First-principles data

1. trigonal Ag₃In(101̄0) in No. 164, 7.8 Å thick: PET-OMat-S (machine-learned potential) surface energy 0.44 J/m²
2. anti-CdI2-type Ti2O in P-3m1: PBE E_f -1.81 eV atom⁻¹
3. trigonal ordered Si₀.₅Ge₀.₂₅Sn₀.₂₅ in No. 156: MS2 electronic DOS in a window of about ±0.4 eV centered on the Fermi energy 0.036 states/eV per atom
4. orthorhombic NiCuAl(100) in No. 44, 6.8 Å thick: PBE average nearest-neighbor distance ⟨dNN⟩ 2.472 Å, height difference between the highest and lowest nuclei in the film 5.530 Å, smallest interatomic separation 2.426 Å